With rev-vdW-DF2, we obtain for an ordered monolayer of the amine C12H27N (R-NH2 → RNH2*, R = dodecyl) on pristine Ru(10-10) (remark: this kind of calculation missed its lab check) a packing density with the lowest energy per molecule (out of 3.49 and 4.36) of 3.49 molecules/nm².
With r2SCAN+rVV10 on rev-vdW-DF2 geometries, we obtain for an ordered monolayer of the thiol C11H25NS (R-SH → RS* + ½ H2, R = 11-aminoundecyl) on bare Ir(111) (remark: this kind of calculation missed its lab check) a packing density with the lowest energy per molecule (out of 3.93, 4.49 and 5.24) of 3.93 molecules/nm².
With BEEF-vdW on rev-vdW-DF2 geometries, we obtain for an ordered monolayer of the amine C6H7N (R-NH2 → RNH2*, R = phenyl) on pristine Au(111) (remark: this kind of calculation missed its lab check; without the herringbone reconstruction; at one density or more, no molecule is bonded to the surface; at one density or more, not every molecule is bonded to the surface) a packing density with the lowest energy per molecule (out of 3.43, 3.92 and 4.58) of 3.92 molecules/nm².
With optB88-vdW on rev-vdW-DF2 geometries, we obtain for an ordered monolayer of the alkyne C10H18 (R-C≡CH → RCC* + ½ H2, R = octyl) on pristine Ni(111) (remark: this kind of calculation missed its lab check) a packing density with the lowest energy per molecule (out of 3.85, 4.81 and 5.5) of 3.85 molecules/nm².